Simulation summary

| Formula | Space group | Case | Functional | Remark | Result |
|---|---|---|---|---|---|
| lanthanum fluoride selenide (LaSeF) | P63/mmc | -1% biaxial strain parallel to (0001) | PBEsol | without LO-TO splitting | highest phonon wavenumber at q = 0 (without LO–TO splitting) 326 cm⁻¹ |
| In2Ga3As5 | Cm | - | vdW-DF2 | - | V/N 28.5 Å3/atom |